DFT results

| Formula | Space group | Functional | Volume [Å³ per atom] |
|---|---|---|---|
| LiInO2 | I41/amd | PBEsol | 10.8 |
| Ni3Cu3Sn2 | P-6m2 | r2SCAN | 13.2 |